Calculated properties

| Compound | Symmetry | Method | net magnetic moment μ [μB per atom] |
|---|---|---|---|
| Sc2MgAu4Ga2 | Amm2 | r²SCAN | 0.00 |